DFT results

[LAK] monoclinic C5 Ge1 Si2 in Cm, monoclinic: calculated energy gap = 1.90 eV
[PBEsol] Co2 Pd1, (001)-oriented slab, approximately 12 Å thick, {110} in cubic notation, with manganese replacing the outermost cobalt: calculated energy gap = 0.00 eV
[PBE] orthorhombic ordered Mo0.5W0.5Si2 in Cmmm, orthorhombic (remark: doubtful: it includes the strain energy of another functional's geometry): formation enthalpy = -0.41 eV atom⁻¹
[PBEsol] low quartz (silica), (0001)-oriented surface, thickness t = 5.5 Å: CBM depth below vacuum = 4.74 eV; vs measured: SiO2 (amorphous): electron affinity 0.9 eV (298 K)